formula & space group & method & magnetic moment [μB/atom] \\
\hline
Na2Zr(PO4)2 & P-3, no. 147 & r²SCAN & 0.00 \\
LiMnN & Fddd, no. 70 & r²SCAN & 0.00 \\
KPaF6 & Cmme, no. 67 & r²SCAN & 0.00 \\
TlNbO3 & Ima2, no. 46 & r²SCAN & 0.00 \\